Calculated properties

When the wet-etch step in which HCl in water breaks the In-Sb bond of the InSb cluster model InCl2(H2O)-SbH2 (3 additional explicit water molecules, 1 M pre-associated etchant, alternative to the lowest pathway found, incoming group binds to the metal first) is calculated with ωB97M-V/C-PCM//B3LYP-D4 (remark: this method missed its lab check; the metal has fewer neighbors than in many solids, so may react far more easily than its film; the metal may hold too few waters; ωB97M-V's barriers on metals are below measured ones), the Gibbs energy barrier at 25 °C (largest rise from the reactants or any minimum reached first) is 105.7 kJ/mol.
We ran ωB97M-V//ωB97X-D3(BJ) on the gas-phase dissociation MoF5(SMe)⁻ → MoF4(SMe)⁻ + F (remark: not checked against measurements) and found that its dissociation energy at 0 K is 4.13 eV.
When an adlayer of PF3 on Si-terminated NiSi2(111) (1.15 nm² cell) is calculated with rev-vdW-DF2 (remark: not checked against measurements; at best metastable in rev-vdW-DF2), the mean adsorption energy per adsorbate (negative if bound) (0.9 per nm²) is -0.01 eV.
We ran a mean-field microkinetic model on r²SCAN+rVV10//rev-vdW-DF2 (worse than guessing on published processes) on two-step thermal ALD of Rh on Rh(111), with a [RhCl(PF3)2]2 dose followed by an O2 dose (doses: 10 Pa for 2 s then 100 Pa for 10 s, with 5 s purges) (remark: this model missed its lab check; the slab's lower magnetic state isn't used; no growth of Rh, with solid Rh2O3 favoured; that may be false, as this functional puts deposition too far uphill) and found that its net Rh growth per cycle (200 °C) is 0.00 atoms/nm² and its net Rh growth per cycle (400 °C) is 0.00 atoms/nm².
When the reaction O-H* + SiMe3(NMe2) → O-SiMe3* + HNMe2 (SiMe3(NMe2) = (dimethylamino)trimethylsilane) on hydroxylated m-ZrO2(-111) with 4.5 bridging OH/nm² (1.33 nm² supercell, gas pressure 10 Pa) is calculated with transition-state theory on ωB97M-V//r²SCAN+rVV10 (remark: r2SCAN+rVV10 missed its lab check on sticking probabilities; includes a rearrangement of the surface), the log10 of the net rate per site in s⁻¹, ignoring competing reactions (150 °C) is -0.3, the log10 of the net rate per site in s⁻¹, ignoring competing reactions (250 °C) is -0.8, the log10 of the net rate per site in s⁻¹, ignoring competing reactions (350 °C) is -1.1 and the log10 of the net rate per site in s⁻¹, ignoring competing reactions (450 °C) is -1.3.
When the reaction CH2CH* → C2H2* + H* on Sc/Si-terminated ScSi(010) (axes c < a < b) is calculated with r²SCAN+rVV10//rev-vdW-DF2 (remark: the same calculation in rev-vdW-DF2 missed its lab check), the activation barrier from the adsorbed reactant is 1.19 eV.
We ran r²SCAN+rVV10 on polar orthorhombic (Pca21) HfO2 with Si on 6.25% of the cation sites and Ce on 6.25% of the cation sites (zero pressure, one Hf28Si2Ce2O64 SQS) and found that its density is 9.811 g/cm³ and its effective polar phonon frequency is 285 cm-1.
We ran PBEsol ΔSCF on r²SCAN+rVV10 geometries on a surface O atom (bonded to Si, and to Hf of the adsorbate; 0.3 Å below the adsorbate-free surface's top heavy atom) beside the adsorbed product of the step O-Hf(NEtMe)3* + H2Se → O-Hf(NEtMe)2(SeH)* + HNEtMe (earlier: Hf(NEtMe)4 binds at O-H and loses NEtMe as HNEtMe) on α-cristobalite SiO2(101) surface with 4.9 single silanol groups per nm² (adsorbed at an areal density of 0.61/nm²) (remark: its lab check passed, but had no case like this; the product may have lower forms) and found that its core-level O 1s binding energy (from the vacuum level of the adsorbate-free surface, calibrated to one measured line) is 536.40 eV and its core-level O 1s binding-energy shift (relative to the substrate's own line) is -1.54 eV.
We ran ωB97M-V//ωB97X-D3(BJ) on the unimolecular gas-phase decomposition of the rearranged SbI3 monocation to SbI2 + I⁺ (remark: not checked against measurements) and found that its dissociation energy at 0 K is 3.29 eV.
We ran optB88-vdW//rev-vdW-DF2 on CHCHCHCHCH adsorbed on Si-terminated Mo5Si3(110) (remark: the same calculation in rev-vdW-DF2 missed its lab check) and found that its formation energy (against CH4(g) and H2(g)) is 4.87 eV.
We ran PBE0-D3(BJ)/SMD//B3LYP-D4 on the Y-O bond-breaking reaction in aqueous etching of Y silicate by the F⁻ ion (cluster model Y(OH)2(H2O)-OSi(OH)3) (+3 explicit H₂O, c(etchant) = 1 mol/L, metal first coordinates the entering group, alternative to the most favorable path found) (remark: this method missed its lab check; the metal has fewer neighbors than in many solids, so may react far more easily than its film; the metal may hold too few waters; ωB97M-V's barriers on metals are below measured ones; forms with a further bridge, which can be much lower, were left out) and found that its Gibbs energy barrier at 25 °C (largest rise from the reactants or any minimum reached first) is 32.2 kJ/mol.
When the electron-induced dipolar dissociation of gaseous LaI2(OH) into I⁻ and LaI(OH)⁺ is calculated with CCSD(T)//ωB97X-D3(BJ) (remark: not checked against measurements), the thermochemical threshold energy at 0 K is 6.42 eV.
We ran LC-ωPBE-D3(BJ)/SMD//B3LYP-D4 on the Ga–O cleavage reaction Ga(OH)2(H2O)–OSi(OH)3 + HF + H3O⁺ in water (gallium silicate cluster model) (1 M pre-complexed etchant, +3 explicit H2O, new metal-ligand bond forms first) (remark: this method missed its lab check; includes the metal's uptake of water; the metal may hold too few waters; forms with a further bridge, which can be much lower, were left out) and found that its Gibbs energy of the reactant complex relative to the separated reactants (25 °C) is -24.6 kJ/mol, its Gibbs energy of the first transition state relative to the separated reactants (Ga-F forms and H transfer, 25 °C) is -2.4 kJ/mol, its Gibbs energy of the first intermediate relative to the separated reactants (with the bond whole and a new group other than water on the metal, 25 °C) is -49.7 kJ/mol, its Gibbs energy of the second transition state relative to the separated reactants (H transfer, 25 °C) is -12.1 kJ/mol, its Gibbs energy of the second intermediate relative to the separated reactants (with the bond whole and a new group other than water on the metal, 25 °C) is -22.9 kJ/mol and its Gibbs energy of the third transition state relative to the separated reactants (Ga-O breaks, 25 °C) is -15.5 kJ/mol.
When Pt(MeCp)Me3 adsorbed on Ge(100)-(2×1), with one H on each dimer atom (undissociated, 0.78 molecules/nm²) is calculated with r²SCAN+rVV10, the shortest nonbonded distance from adsorbate Pt to surface H is 3.04 Å, the largest change in Pt-C bond length on adsorption is 0.017 Å and the largest change in C-C bond length on adsorption is 0.015 Å.
When gaseous MoCl(CO)4⁺ (singlet, cation of: tetracarbonylchloromolybdenum) is calculated with r²SCAN-D4//ωB97X-D3(BJ) (remark: a ground state's spin is unsure), the electronic energy of the triplet relative to the singlet is 0.28 eV.
When the etch step (*N)Si(OH)3 + HF(g) → *NH + SiF(OH)3(g) (HF breaking the last Si-N back bond; once the site has reacted with 2 H2O) on β-Si3N4(0001) surface with 6.0 NH2 and 6.0 NH groups per nm² (1.50 nm² surface cell) is calculated with transition-state theory on rev-vdW-DF2//r²SCAN+rVV10 (remark: r2SCAN+rVV10 missed its lab check on barriers; a higher saddle may lie on the way; a lower path may exist), the log10 of the rate of crossing the barrier in s⁻¹ (from the gas at 1 Torr, per free site, 250 °C) is -2.3, the log10 of the rate of crossing the barrier in s⁻¹ (from the gas at 1 Torr, per free site, 600 °C) is -0.4, the log10 of the rate constant of crossing the barrier in s⁻¹ (from the adsorbed state, 25 °C) is -10.9, the log10 of the rate constant of crossing the barrier in s⁻¹ (from the adsorbed state, 250 °C) is -0.6 and the log10 of the rate constant of crossing the barrier in s⁻¹ (from the adsorbed state, 600 °C) is 4.8.